{"formula": "Ga₂(BO₃)F₃", "sg": "R32", "xc": "DD-r²SCANH with spin-orbit coupling", "DD-r2SCANH minimum direct gap minus fundamental gap [eV]": 0.17}